HISS gives a (100)-oriented Al6P5Sb surface (space group C2) (5.9 Å film) an ionization potential of 5.9 eV.
DD-RSH-CAM gives CsRbI2Cl12 (space group R-3m) a strong-absorption onset (α = 10 μm⁻¹) of 4.217 eV, a reflectivity R(λ = 589 nm) of 12.48 %, an optical constant n at 589 nm of 2.093, a 589 nm extinction coefficient of 0.000, an optical constant n at 193 nm of 1.980 and a 193 nm extinction coefficient of 1.962.
HISS gives a (010)-oriented RbTlCdSe2 surface (space group C2/m) (4.4 Å film) a CBM depth below vacuum of 1.6 eV.
DFT (PBEsol) gives Co4Al (space group C2/m) a V/N of 11 Å³ per atom.
PBEsol+DMFT predicts that a (110)-oriented VCr2Mn surface (space group F-43m) (6.0 Å film) has a largest long-lived d-shell local moment in the paramagnetic state of 4.182 μ_B and a largest instantaneous d-electron local moment of 4.304 μ_B.
HSE06 hybrid DFT gives a (100)-oriented AgInBi surface (space group Immm) (8.3 Å film) (remark: doubtful) a D(E) averaged from about 0.2 eV below to about 0.2 eV above E_F of 0.349 states/eV per atom.
HSE06 hybrid DFT predicts that S substituting for P (6-fold site) in TiCo6P4 (space group P-6m2) (1 in 12) has an energy of substitution of 1.0 eV.
vdW-DF3-opt1 predicts that SnPt2STe4Se (space group Cm) (remark: doubtful: it includes the strain energy of another functional's geometry) has an enthalpy of formation of -0.3 eV/atom.